{"compound": "A15 V3Ir", "system": "+1.2% (110) biaxial strain", "method": "MACE-MPA-0 (machine-learned potential)", "strain energy [meV/atom]": 4.334, "average in-plane stress (σxx + σyy)/2 (tensile > 0) [GPa]": 4.208}
{"compound": "Ba2ZnAsBi", "space_group": "P21/m", "system": "-3% (010) biaxial strain", "method": "GGA-PBEsol", "strain energy [meV/atom]": 10.58, "average in-plane stress (σxx + σyy)/2 (tensile > 0) [GPa]": -1.605}